Calculated properties

r2SCAN meta-GGA predicts that an O atom (bonded to 2 In and 2 Zn; 3.11 Å from the defect) at an O vacancy holding one H (charge +1; as H on metal; the missing O was bonded to 1 In and 2 Zn; nearest metals Zn at 1.7 Å, Zn at 1.9 Å, In at 2.2 Å, Zn at 3.3 Å and Zn at 3.5 Å) in amorphous indium zinc oxide with an atomic In:Zn ratio of 1:1 (remark: not checked against measurements; a learned potential made the glass; without the cell's charged background, about 0.2 eV higher per unit of positive charge; with the core hole its sign may differ) has an initial-state O 1s binding-energy shift (relative to its element's mean in the defect-free film) of 0.50 eV and an initial-state O 1s binding-energy shift (relative to the same atom without the defect) of 0.10 eV.
r2SCAN meta-GGA predicts that an O atom (bonded to 3 In and 1 Ga; 3.70 Å from the defect) at interstitial H (charge -1; as H on metal; nearest metals In at 1.8 Å, In at 2.2 Å, In at 2.8 Å, Ga at 3.6 Å and In at 3.6 Å) in amorphous In-Ga-Zn oxide (In:Ga:Zn = 3:1:1) (remark: not checked against measurements; a learned potential made the glass; the structure isn't a minimum in HSE06; usually not the lowest form at this charge; includes a lasting rearrangement of the glass; without the cell's charged background, about 0.2 eV higher per unit of positive charge; with the core hole its sign may differ) has an initial-state O 1s binding-energy shift (relative to its element's mean in the defect-free film) of -0.09 eV and an initial-state O 1s binding-energy shift (relative to the same atom without the defect) of 0.17 eV.
r2SCAN meta-GGA predicts that an O atom (bonded to 2 Ga and 1 Zn; 2.61 Å from the defect) at interstitial H (charge -1; as H on metal; nearest metals Ga at 1.5 Å, Zn at 2.1 Å, Ga at 2.5 Å, Ga at 2.8 Å and Ga at 2.9 Å) in amorphous Ga-Zn oxide (Ga:Zn = 5:1) (remark: not checked against measurements; a learned potential made the glass; usually not the lowest form at this charge; without the cell's charged background, about 0.2 eV higher per unit of positive charge; with the core hole its sign may differ) has an initial-state O 1s binding-energy shift (relative to its element's mean in the defect-free film) of -0.50 eV and an initial-state O 1s binding-energy shift (relative to the same atom without the defect) of 0.05 eV.
r2SCAN meta-GGA gives an O atom (bonded to 2 In and 1 Ga; 3.62 Å from the defect) at interstitial H (charge +1; as a hydroxyl; nearest metals Ga at 2.3 Å, Ga at 2.6 Å, In at 2.6 Å, In at 3.0 Å and Ga at 3.0 Å) in amorphous phase of In-Ga-Zn-O with 2:3:1 cation stoichiometry (remark: not checked against measurements; a learned potential made the glass; without the cell's charged background, about 0.2 eV higher per unit of positive charge; with the core hole its sign may differ) an initial-state O 1s binding-energy shift (relative to its element's mean in the defect-free film) of 0.15 eV and an initial-state O 1s binding-energy shift (relative to the same atom without the defect) of 0.54 eV.
r2SCAN meta-GGA gives an O atom (bonded to 1 In and 2 Ga; 2.96 Å from the defect) at an O vacancy (charge 0; the missing O was bonded to 1 In and 2 Ga; nearest metals Ga at 1.5 Å, In at 2.1 Å, Ga at 2.1 Å, In at 3.0 Å and In at 3.5 Å) in amorphous indium gallium oxide with an atomic In:Ga ratio of 2:1 (remark: not checked against measurements; a learned potential made the glass; with the core hole its sign may differ) an initial-state O 1s binding-energy shift (relative to its element's mean in the defect-free film) of -0.20 eV and an initial-state O 1s binding-energy shift (relative to the same atom without the defect) of -0.05 eV.
r2SCAN meta-GGA gives an O atom (bonded to 3 In and 1 Ga; 3.30 Å from the defect) at an O vacancy (charge 0; the missing O was bonded to 1 Ga and 3 Zn; nearest metals Zn at 1.6 Å, Ga at 1.7 Å, Zn at 2.3 Å, Zn at 2.5 Å and In at 3.2 Å) in amorphous phase of In-Ga-Zn-O with 3:2:1 cation stoichiometry (remark: not checked against measurements; a learned potential made the glass; with the core hole its sign may differ) an initial-state O 1s binding-energy shift (relative to its element's mean in the defect-free film) of -0.01 eV and an initial-state O 1s binding-energy shift (relative to the same atom without the defect) of -0.31 eV.
r2SCAN meta-GGA predicts that an O atom (bonded to 4 In; 3.28 Å from the defect) at an O vacancy with one H 2.3 Å away (charge -1; as H on metal; the missing O was bonded to 1 In, 2 Ga and 1 Zn; the metals nearest to the vacant site are Ga at 1.6 Å, In at 1.7 Å, Ga at 2.5 Å, Zn at 2.6 Å and In at 3.7 Å) in amorphous phase of In-Ga-Zn-O with 1:2:1 cation stoichiometry (remark: not checked against measurements; a learned potential made the glass; metals trap two of the electrons, and in HSE06 such forms are almost never as stable as charge +1; without the cell's charged background, about 0.2 eV higher per unit of positive charge; with the core hole its sign may differ) has an initial-state O 1s binding-energy shift (relative to its element's mean in the defect-free film) of -0.10 eV and an initial-state O 1s binding-energy shift (relative to the same atom without the defect) of -0.07 eV.
r2SCAN meta-GGA gives an O atom (bonded to 1 In, 1 Ga and 1 Zn; 3.48 Å from the defect) at an O vacancy with one H 4.0 Å away (charge -1; as H on metal; the missing O was bonded to 2 In and 1 Ga; the metals nearest to the vacant site are Zn at 1.7 Å, In at 2.0 Å, In at 2.5 Å, Zn at 3.0 Å and Ga at 3.5 Å) in amorphous InGaZnO4 (cooled at 270 K/ps) (remark: not checked against measurements; a learned potential made the glass; it may ionize in a larger cell; metals trap two of the electrons, and in HSE06 such forms are almost never as stable as charge +1; without the cell's charged background, about 0.2 eV higher per unit of positive charge; with the core hole its sign may differ) an initial-state O 1s binding-energy shift (relative to its element's mean in the defect-free film) of 0.11 eV and an initial-state O 1s binding-energy shift (relative to the same atom without the defect) of 0.08 eV.
r2SCAN meta-GGA gives an O atom (bonded to 1 Ga and 3 Zn; to 1 Ga and 2 Zn without the defect; 2.69 Å from the defect) at interstitial H (charge -1; as H on metal; nearest metals Zn at 1.9 Å, In at 1.9 Å, Zn at 2.2 Å, Zn at 2.5 Å and Zn at 3.2 Å) in amorphous In-Ga-Zn oxide (In:Ga:Zn = 1:1:4) (remark: not checked against measurements; a learned potential made the glass; usually not the lowest form at this charge; includes a lasting rearrangement of the glass; without the cell's charged background, about 0.2 eV higher per unit of positive charge; with the core hole its sign may differ) an initial-state O 1s binding-energy shift (relative to its element's mean in the defect-free film) of -0.29 eV and an initial-state O 1s binding-energy shift (relative to the same atom without the defect) of -0.01 eV.
r2SCAN meta-GGA gives an O atom (bonded to 3 In and 1 Zn; 2.75 Å from the defect) at an O vacancy holding one H (charge +1; as H on metal; the missing O was bonded to 1 In and 3 Zn; nearest metals Zn at 1.8 Å, Zn at 2.0 Å, In at 2.4 Å, Zn at 2.5 Å and Zn at 3.0 Å) in amorphous In-Zn oxide (In:Zn = 1:3) (remark: not checked against measurements; a learned potential made the glass; without the cell's charged background, about 0.2 eV higher per unit of positive charge; with the core hole its sign may differ) an initial-state O 1s binding-energy shift (relative to its element's mean in the defect-free film) of 0.18 eV and an initial-state O 1s binding-energy shift (relative to the same atom without the defect) of 0.29 eV.
r2SCAN meta-GGA gives an O atom (bonded to 3 In and 1 Ga; 2.89 Å from the defect) at interstitial H (charge -1; as a hydroxyl; nearest metals Ga at 2.6 Å, In at 2.7 Å, In at 2.9 Å, In at 2.9 Å and Ga at 2.9 Å) in amorphous In-Ga oxide (In:Ga = 1:1) (remark: not checked against measurements; a learned potential made the glass; metals trap two of the electrons, and in HSE06 such forms are almost never as stable as charge +1; without the cell's charged background, about 0.2 eV higher per unit of positive charge; with the core hole its sign may differ) an initial-state O 1s binding-energy shift (relative to its element's mean in the defect-free film) of 0.48 eV and an initial-state O 1s binding-energy shift (relative to the same atom without the defect) of -0.27 eV.
r2SCAN meta-GGA gives an O atom (bonded to 2 In, 1 Ga and 1 Zn; 3.98 Å from the defect) at interstitial H (charge +1; as a hydroxyl; nearest metals Zn at 2.5 Å, In at 2.6 Å, Zn at 2.7 Å, Ga at 2.9 Å and Zn at 2.9 Å) in amorphous phase of In-Ga-Zn-O with 2:1:1 cation stoichiometry (remark: not checked against measurements; a learned potential made the glass; includes a lasting rearrangement of the glass; without the cell's charged background, about 0.2 eV higher per unit of positive charge; with the core hole its sign may differ) an initial-state O 1s binding-energy shift (relative to its element's mean in the defect-free film) of 0.20 eV and an initial-state O 1s binding-energy shift (relative to the same atom without the defect) of 0.12 eV.
r2SCAN meta-GGA predicts that an O atom (bonded to 2 In and 1 Ga; 3.35 Å from the defect) at an O vacancy holding one H (charge -1; as H on metal; the missing O was bonded to 1 In and 2 Ga; nearest metals Ga at 1.3 Å, Ga at 1.8 Å, In at 2.4 Å, Ga at 3.1 Å and Ga at 3.6 Å) in amorphous indium gallium oxide with an atomic In:Ga ratio of 1:5 (remark: not checked against measurements; a learned potential made the glass; the structure isn't a minimum in HSE06; it may ionize in a larger cell; metals trap two of the electrons, and in HSE06 such forms are almost never as stable as charge +1; without the cell's charged background, about 0.2 eV higher per unit of positive charge; with the core hole its sign may differ) has an initial-state O 1s binding-energy shift (relative to its element's mean in the defect-free film) of -0.69 eV and an initial-state O 1s binding-energy shift (relative to the same atom without the defect) of -0.39 eV.
r2SCAN meta-GGA gives an O atom (bonded to 4 Zn; 3.33 Å from the defect) at an O vacancy (charge +2; the missing O was bonded to 4 Zn; nearest metals Zn at 2.0 Å, Zn at 2.1 Å, Zn at 2.3 Å, Zn at 2.5 Å and Zn at 3.3 Å) in amorphous indium zinc oxide with an atomic In:Zn ratio of 1:5 (remark: not checked against measurements; a learned potential made the glass; includes a lasting rearrangement of the glass; without the cell's charged background, about 0.2 eV higher per unit of positive charge; with the core hole its sign may differ) an initial-state O 1s binding-energy shift (relative to its element's mean in the defect-free film) of 0.41 eV and an initial-state O 1s binding-energy shift (relative to the same atom without the defect) of 0.25 eV.
r2SCAN meta-GGA gives an O atom (bonded to 3 In and 1 Ga; to 2 In and 1 Ga without the defect; 2.87 Å from the defect) at interstitial H (charge +1; as a hydroxyl; nearest metals Zn at 2.2 Å, Zn at 2.4 Å, In at 2.6 Å, Zn at 2.6 Å and Ga at 2.9 Å) in amorphous phase of In-Ga-Zn-O with 1:3:2 cation stoichiometry (remark: not checked against measurements; a learned potential made the glass; without the cell's charged background, about 0.2 eV higher per unit of positive charge; with the core hole its sign may differ) an initial-state O 1s binding-energy shift (relative to its element's mean in the defect-free film) of 0.05 eV and an initial-state O 1s binding-energy shift (relative to the same atom without the defect) of 0.03 eV.
r2SCAN meta-GGA gives an O atom (bonded to 3 In and 1 Zn; 3.66 Å from the defect) at an O vacancy (charge +2; the missing O was bonded to 2 In and 2 Zn; nearest metals Zn at 2.3 Å, In at 2.4 Å, In at 2.4 Å, Zn at 2.7 Å and In at 3.8 Å) in amorphous In-Zn oxide (In:Zn = 5:1) (remark: not checked against measurements; a learned potential made the glass; without the cell's charged background, about 0.2 eV higher per unit of positive charge; with the core hole its sign may differ) an initial-state O 1s binding-energy shift (relative to its element's mean in the defect-free film) of 0.12 eV and an initial-state O 1s binding-energy shift (relative to the same atom without the defect) of 0.09 eV.
r2SCAN meta-GGA predicts that an O atom (bonded to 2 Ga and 1 Zn; 3.03 Å from the defect) at an O vacancy holding two H (charge +2; as one H on metal and a hydroxyl; the missing O was bonded to 1 In, 1 Ga and 2 Zn; nearest metals Zn at 1.9 Å, Zn at 2.0 Å, Ga at 2.2 Å, In at 2.4 Å and Ga at 3.5 Å) in amorphous phase of In-Ga-Zn-O with 1:4:1 cation stoichiometry (remark: not checked against measurements; a learned potential made the glass; the structure isn't a minimum in HSE06; without the cell's charged background, about 0.2 eV higher per unit of positive charge; with the core hole its sign may differ) has an initial-state O 1s binding-energy shift (relative to its element's mean in the defect-free film) of 0.21 eV and an initial-state O 1s binding-energy shift (relative to the same atom without the defect) of 0.12 eV.
r2SCAN meta-GGA gives an O atom (bonded to 4 In; 3.91 Å from the defect) at interstitial H (charge -1; as H on metal; nearest metals In at 1.9 Å, In at 2.0 Å, In at 2.9 Å, In at 3.3 Å and In at 3.4 Å) in a-In₂O₃ (remark: not checked against measurements; a learned potential made the glass; the structure isn't a minimum in HSE06; usually not the lowest form at this charge; without the cell's charged background, about 0.2 eV higher per unit of positive charge; with the core hole its sign may differ) an initial-state O 1s binding-energy shift (relative to its element's mean in the defect-free film) of -0.11 eV and an initial-state O 1s binding-energy shift (relative to the same atom without the defect) of -0.03 eV.
r2SCAN meta-GGA predicts that an O atom (bonded to 1 Ga and 2 Zn; 2.90 Å from the defect) at interstitial H (charge +1; as a hydroxyl; nearest metals Zn at 2.2 Å, Ga at 2.5 Å, Zn at 2.5 Å, Zn at 2.9 Å and Ga at 3.0 Å) in amorphous gallium zinc oxide with an atomic Ga:Zn ratio of 1:2 (remark: not checked against measurements; a learned potential made the glass; without the cell's charged background, about 0.2 eV higher per unit of positive charge; with the core hole its sign may differ) has an initial-state O 1s binding-energy shift (relative to its element's mean in the defect-free film) of -0.19 eV and an initial-state O 1s binding-energy shift (relative to the same atom without the defect) of 0.09 eV.
r2SCAN meta-GGA predicts that an O atom (bonded to 4 In; 2.95 Å from the defect) at an O vacancy (charge 0; the missing O was bonded to 3 In and 1 Zn; nearest metals In at 1.2 Å, In at 2.2 Å, In at 2.4 Å, Zn at 2.6 Å and In at 3.6 Å) in amorphous indium zinc oxide with an atomic In:Zn ratio of 2:1 (remark: not checked against measurements; a learned potential made the glass; it may ionize in a larger cell; with the core hole its sign may differ) has an initial-state O 1s binding-energy shift (relative to its element's mean in the defect-free film) of 0.03 eV and an initial-state O 1s binding-energy shift (relative to the same atom without the defect) of 0.11 eV.
r2SCAN meta-GGA predicts that an O atom (bonded to 1 Ga and 2 Zn; 3.46 Å from the defect) at an O vacancy (charge 0; the missing O was bonded to 1 Ga and 3 Zn; nearest metals Zn at 1.4 Å, Zn at 1.8 Å, Zn at 2.1 Å, Ga at 2.2 Å and Ga at 3.5 Å) in amorphous gallium zinc oxide with an atomic Ga:Zn ratio of 1:1 (remark: not checked against measurements; a learned potential made the glass; with the core hole its sign may differ) has an initial-state O 1s binding-energy shift (relative to its element's mean in the defect-free film) of -0.12 eV and an initial-state O 1s binding-energy shift (relative to the same atom without the defect) of 0.28 eV.
r2SCAN meta-GGA gives an O atom (bonded to 3 Ga; 3.57 Å from the defect) at interstitial H (charge +1; as a hydroxyl; nearest metals Ga at 2.3 Å, Ga at 2.4 Å, In at 2.8 Å, Ga at 3.0 Å and Ga at 3.0 Å) in amorphous indium gallium oxide with an atomic In:Ga ratio of 1:2 (remark: not checked against measurements; a learned potential made the glass; without the cell's charged background, about 0.2 eV higher per unit of positive charge; with the core hole its sign may differ) an initial-state O 1s binding-energy shift (relative to its element's mean in the defect-free film) of 0.23 eV and an initial-state O 1s binding-energy shift (relative to the same atom without the defect) of 0.02 eV.
r2SCAN meta-GGA predicts that an O atom (bonded to 1 Ga and 3 Zn; 3.32 Å from the defect) at an O vacancy (charge 0; the missing O was bonded to 4 Zn; nearest metals Zn at 1.6 Å, Zn at 1.7 Å, Zn at 1.7 Å, Zn at 2.0 Å and Zn at 3.1 Å) in amorphous gallium zinc oxide with an atomic Ga:Zn ratio of 1:5 (remark: not checked against measurements; a learned potential made the glass; with the core hole its sign may differ) has an initial-state O 1s binding-energy shift (relative to its element's mean in the defect-free film) of 0.57 eV and an initial-state O 1s binding-energy shift (relative to the same atom without the defect) of -0.07 eV.
r2SCAN meta-GGA gives an O atom (bonded to 2 In and 1 Zn; 3.67 Å from the defect) at interstitial H (charge -1; as a hydroxyl; nearest metals In at 2.6 Å, In at 2.6 Å, In at 2.8 Å, In at 2.9 Å and Zn at 2.9 Å) in amorphous phase of In-Ga-Zn-O with 10:1:1 cation stoichiometry (remark: not checked against measurements; a learned potential made the glass; metals trap two of the electrons, and in HSE06 such forms are almost never as stable as charge +1; includes a lasting rearrangement of the glass; without the cell's charged background, about 0.2 eV higher per unit of positive charge; with the core hole its sign may differ) an initial-state O 1s binding-energy shift (relative to its element's mean in the defect-free film) of -0.78 eV and an initial-state O 1s binding-energy shift (relative to the same atom without the defect) of -0.01 eV.
r2SCAN meta-GGA gives an O atom (bonded to 3 In and 1 Zn; 2.66 Å from the defect) at an O vacancy holding one H (charge +1; as H on metal; the missing O was bonded to 1 In, 1 Ga and 2 Zn; nearest metals Ga at 1.8 Å, Zn at 2.2 Å, In at 2.5 Å, Zn at 2.9 Å and Ga at 3.2 Å) in amorphous phase of In-Ga-Zn-O with 1:1:2 cation stoichiometry (remark: not checked against measurements; a learned potential made the glass; without the cell's charged background, about 0.2 eV higher per unit of positive charge; with the core hole its sign may differ) an initial-state O 1s binding-energy shift (relative to its element's mean in the defect-free film) of 0.02 eV and an initial-state O 1s binding-energy shift (relative to the same atom without the defect) of 0.30 eV.
r2SCAN meta-GGA gives an O atom (bonded to 3 Ga; 3.89 Å from the defect) at an O vacancy holding one H (charge +1; as H on metal; the missing O was bonded to 3 Ga; nearest metals Ga at 2.0 Å, Ga at 2.0 Å, Ga at 2.2 Å, Ga at 3.1 Å and Ga at 3.3 Å) in a-Ga₂O₃ (remark: not checked against measurements; a learned potential made the glass; without the cell's charged background, about 0.2 eV higher per unit of positive charge; with the core hole its sign may differ) an initial-state O 1s binding-energy shift (relative to its element's mean in the defect-free film) of 0.43 eV and an initial-state O 1s binding-energy shift (relative to the same atom without the defect) of 0.10 eV.
r2SCAN meta-GGA predicts that an O atom (bonded to 3 Zn; 1.67 Å from the defect) at interstitial H (charge -1; as a hydroxyl; nearest metals Zn at 2.2 Å, Zn at 2.5 Å, Zn at 2.6 Å, In at 2.8 Å and In at 2.9 Å) in amorphous indium zinc oxide with an atomic In:Zn ratio of 1:2 (remark: not checked against measurements; a learned potential made the glass; it may ionize in a larger cell; metals trap two of the electrons, and in HSE06 such forms are almost never as stable as charge +1; without the cell's charged background, about 0.2 eV higher per unit of positive charge; with the core hole its sign may differ) has an initial-state O 1s binding-energy shift (relative to its element's mean in the defect-free film) of -0.39 eV and an initial-state O 1s binding-energy shift (relative to the same atom without the defect) of 0.04 eV.
r2SCAN meta-GGA predicts that an O atom (bonded to 1 In and 2 Zn; 2.72 Å from the defect) at interstitial H (charge -1; as a hydroxyl; nearest metals Zn at 2.6 Å, Zn at 2.7 Å, In at 2.7 Å, Ga at 3.0 Å and Zn at 3.2 Å) in amorphous phase of In-Ga-Zn-O with 2:1:2 cation stoichiometry (remark: not checked against measurements; a learned potential made the glass; it may ionize in a larger cell; metals trap two of the electrons, and in HSE06 such forms are almost never as stable as charge +1; includes a lasting rearrangement of the glass; without the cell's charged background, about 0.2 eV higher per unit of positive charge; with the core hole its sign may differ) has an initial-state O 1s binding-energy shift (relative to its element's mean in the defect-free film) of -0.20 eV and an initial-state O 1s binding-energy shift (relative to the same atom without the defect) of -0.43 eV.
r2SCAN meta-GGA predicts that an O atom (bonded to 3 Ga and 1 Zn; 3.05 Å from the defect) at an O vacancy (charge 0; the missing O was bonded to 2 Ga and 1 Zn; nearest metals Ga at 1.4 Å, Ga at 1.5 Å, Zn at 2.1 Å, Zn at 3.1 Å and Ga at 3.1 Å) in amorphous gallium zinc oxide with an atomic Ga:Zn ratio of 2:1 (remark: not checked against measurements; a learned potential made the glass; with the core hole its sign may differ) has an initial-state O 1s binding-energy shift (relative to its element's mean in the defect-free film) of 0.33 eV and an initial-state O 1s binding-energy shift (relative to the same atom without the defect) of 0.08 eV.
r2SCAN meta-GGA predicts that an O atom (bonded to 2 In, 1 Ga and 1 Zn; 3.23 Å from the defect) at an O vacancy holding one H (charge -1; as H on metal; the missing O was bonded to 3 In; nearest metals In at 1.9 Å, In at 2.2 Å, In at 2.2 Å, Zn at 3.5 Å and Zn at 3.5 Å) in amorphous phase of In-Ga-Zn-O with 3:1:2 cation stoichiometry (remark: not checked against measurements; a learned potential made the glass; it may ionize in a larger cell; metals trap two of the electrons, and in HSE06 such forms are almost never as stable as charge +1; includes a lasting rearrangement of the glass; without the cell's charged background, about 0.2 eV higher per unit of positive charge; with the core hole its sign may differ) has an initial-state O 1s binding-energy shift (relative to its element's mean in the defect-free film) of -0.20 eV and an initial-state O 1s binding-energy shift (relative to the same atom without the defect) of -0.01 eV.
r2SCAN meta-GGA gives an O atom (bonded to 1 In, 1 Ga and 2 Zn; 2.70 Å from the defect) at an O vacancy with one H 2.4 Å away (charge -1; as H on metal; the missing O was bonded to 2 In, 1 Ga and 1 Zn; the metals nearest to the vacant site are In at 1.7 Å, Ga at 1.9 Å, Zn at 2.3 Å, In at 2.6 Å and Zn at 3.4 Å) in amorphous In-Ga-Zn oxide (In:Ga:Zn = 1:3:6) (remark: not checked against measurements; a learned potential made the glass; it may ionize in a larger cell; metals trap two of the electrons, and in HSE06 such forms are almost never as stable as charge +1; without the cell's charged background, about 0.2 eV higher per unit of positive charge; with the core hole its sign may differ) an initial-state O 1s binding-energy shift (relative to its element's mean in the defect-free film) of -0.19 eV and an initial-state O 1s binding-energy shift (relative to the same atom without the defect) of 0.18 eV.
r2SCAN meta-GGA gives an O atom (neighbours Ga at 1.93 Å (which has 5 O), In at 2.12 Å (6 O), In at 2.27 Å (5 O), Zn at 2.31 Å (4 O); 2.5 Å from the defect) at an O vacancy with one H 2.8 Å away (charge -1; as H on metal; the missing O was bonded to 3 In; the metals nearest to the vacant site are In at 1.9 Å, In at 2.0 Å, In at 2.5 Å, In at 3.1 Å and In at 3.2 Å) in amorphous In-Ga-Zn oxide (In:Ga:Zn = 4:2:3) (remark: not checked against measurements; a learned potential made the glass; metals trap two of the electrons, and in HSE06 such forms are almost never as stable as charge +1; without the cell's charged background, about 0.2 eV higher per unit of positive charge; with the core hole its sign may differ) an initial-state O 1s binding-energy shift (relative to its element's mean in the defect-free film) of -0.17 eV and an initial-state O 1s binding-energy shift (relative to the same atom without the defect) of -0.74 eV.